{"compound": "amorphous InGaZnO4 (cooled at 3 K/ps)", "system": "Zn atom (bonded to 4 O at 1.95 to 2.05 Å), defect-free, quenched sample 7", "method": "HSE06 on r2SCAN geometries", "remark": "such values missed their lab check; a learned potential made the glass; the sign means little, as η is near 1", "quadrupole coupling C_Q of ⁶⁷Zn [MHz]": -19.4}
{"compound": "amorphous In-Ga-Zn-O (In:Ga:Zn = 1:1:2)", "system": "Zn atom (bonded to 5 O at 2.06 to 2.15 Å), defect-free quenched configuration #3", "method": "HSE06 on r2SCAN geometries", "remark": "such values missed their lab check; a learned potential made the glass", "quadrupole coupling C_Q of ⁶⁷Zn [MHz]": 12.2}
{"compound": "amorphous In-Ga-Zn-O (In:Ga:Zn = 1:3:6)", "system": "Zn atom (bonded to 5 O; to 4 O without the defect; 2.37 Å from the defect) at interstitial H (charge -1; as a hydroxyl; nearest metals Zn at 2.4 Å, Zn at 2.4 Å, In at 2.6 Å, Zn at 2.7 Å and Zn at 2.7 Å)", "method": "HSE06 on r2SCAN geometries", "remark": "such values missed their lab check; a learned potential made the glass; metals trap two of the electrons, and in HSE06 such forms are almost never as stable as charge +1", "quadrupole coupling C_Q of ⁶⁷Zn [MHz]": -13.1}
{"compound": "amorphous In-Ga-Zn-O (In:Ga:Zn = 1:3:2)", "system": "Zn atom (bonded to 4 O; 2.50 Å from the defect) at interstitial H (charge -1; as a hydroxyl; nearest metals Ga at 2.4 Å, Zn at 2.5 Å, Zn at 2.5 Å, Zn at 2.7 Å and Ga at 2.7 Å)", "method": "r2SCAN meta-GGA", "remark": "such values missed their lab check; a learned potential made the glass; metals trap two of the electrons, and in HSE06 such forms are almost never as stable as charge +1; includes a lasting rearrangement of the glass", "quadrupole coupling C_Q of ⁶⁷Zn [MHz]": -18.2, "field-gradient asymmetry η": 0.60}
{"compound": "amorphous In-Zn-O with In:Zn = 1:5", "system": "Zn atom (bonded to 4 O; 3.84 Å from the defect) at interstitial H (charge +1; as a hydroxyl; nearest metals Zn at 2.4 Å, In at 2.8 Å, Zn at 2.8 Å, Zn at 2.8 Å and In at 2.9 Å)", "method": "LAK on r2SCAN geometries", "remark": "such values missed their lab check; a learned potential made the glass; includes a lasting rearrangement of the glass", "quadrupole coupling C_Q of ⁶⁷Zn [MHz]": -24.6}
{"compound": "amorphous In-Ga-Zn oxide (In:Ga:Zn = 1:1:4)", "system": "Zn atom (with a share of the trapped electrons; neighbours O at 1.91, 1.92, 1.97 and 2.17 Å; nearest metal Zn at 2.74 Å; 2.82 Å from the defect) at an O vacancy (charge 0; the missing O was bonded to 4 Zn; nearest metals Zn at 1.5 Å, Zn at 1.8 Å, Zn at 1.9 Å, Zn at 2.8 Å and Zn at 3.3 Å)", "method": "r2SCAN meta-GGA", "remark": "such values missed their lab check; a learned potential made the glass", "quadrupole coupling C_Q of ⁶⁷Zn [MHz]": 30.9, "field-gradient asymmetry η": 0.72}
{"compound": "amorphous In-Zn-O with In:Zn = 1:1", "system": "Zn atom (bonded to 4 O at 1.92 to 2.16 Å), defect-free quenched configuration #4", "method": "r2SCAN meta-GGA", "remark": "such values missed their lab check; a learned potential made the glass", "quadrupole coupling C_Q of ⁶⁷Zn [MHz]": 26.3, "field-gradient asymmetry η": 0.52}
{"compound": "amorphous In-Ga-Zn-O (In:Ga:Zn = 2:1:2)", "system": "Zn atom (bonded to 4 O at 1.95 to 1.99 Å), defect-free quenched configuration #2", "method": "LAK on r2SCAN geometries", "remark": "such values missed their lab check; a learned potential made the glass", "quadrupole coupling C_Q of ⁶⁷Zn [MHz]": 14.8}
{"compound": "amorphous In-Ga-Zn-O (In:Ga:Zn = 2:1:3)", "system": "Zn atom (bonded to 4 O; to 5 O without the defect; 2.30 Å from the defect) at interstitial H (charge -1; as a hydroxyl; nearest metals Zn at 2.3 Å, Zn at 2.4 Å, Zn at 2.5 Å, In at 2.5 Å and Zn at 2.7 Å)", "method": "LAK on r2SCAN geometries", "remark": "such values missed their lab check; a learned potential made the glass; it may ionize in a larger cell; metals trap two of the electrons, and in HSE06 such forms are almost never as stable as charge +1; includes a lasting rearrangement of the glass", "quadrupole coupling C_Q of ⁶⁷Zn [MHz]": 14.1}
{"compound": "amorphous Ga-Zn-O with Ga:Zn = 1:5", "system": "Zn atom (bonded to 4 O; 3.62 Å from the defect) at interstitial H (charge -1; as H on metal; nearest metals Zn at 1.6 Å, Zn at 1.8 Å, Zn at 2.6 Å, Ga at 2.9 Å and Zn at 3.2 Å)", "method": "r2SCAN meta-GGA", "remark": "such values missed their lab check; a learned potential made the glass; usually not the lowest form at this charge; the sign means little, as η is near 1", "quadrupole coupling C_Q of ⁶⁷Zn [MHz]": -23.9, "field-gradient asymmetry η": 0.90}
{"compound": "amorphous In-Zn-O with In:Zn = 1:3", "system": "Zn atom (bonded to 4 O; 3.92 Å from the defect) at an O vacancy (charge 0; the missing O was bonded to 1 In and 3 Zn; nearest metals Zn at 1.6 Å, Zn at 1.8 Å, In at 1.9 Å, Zn at 3.1 Å and Zn at 3.2 Å)", "method": "HSE06 on r2SCAN geometries", "remark": "such values missed their lab check; a learned potential made the glass; it may ionize in a larger cell", "quadrupole coupling C_Q of ⁶⁷Zn [MHz]": 27.8}
{"compound": "amorphous In-Ga-Zn oxide (In:Ga:Zn = 5:1:6)", "system": "Zn atom (bonded to 4 O; 3.75 Å from the defect) at interstitial H (charge +1; as a hydroxyl; nearest metals Zn at 2.5 Å, Zn at 2.6 Å, In at 2.6 Å, In at 2.6 Å and In at 2.8 Å)", "method": "LAK on r2SCAN geometries", "remark": "such values missed their lab check; a learned potential made the glass", "quadrupole coupling C_Q of ⁶⁷Zn [MHz]": 14.0}
{"compound": "amorphous Ga-Zn-O with Ga:Zn = 1:1", "system": "Zn atom (bonded to 4 O; to 5 O without the defect; 3.59 Å from the defect) at an O vacancy holding one H (charge +1; as H on metal; the missing O was bonded to 1 Ga and 3 Zn; nearest metals Zn at 1.7 Å, Zn at 1.8 Å, Zn at 2.6 Å, Ga at 3.2 Å and Ga at 3.2 Å)", "method": "r2SCAN meta-GGA", "remark": "such values missed their lab check; a learned potential made the glass; includes a lasting rearrangement of the glass", "quadrupole coupling C_Q of ⁶⁷Zn [MHz]": 20.1, "field-gradient asymmetry η": 0.49}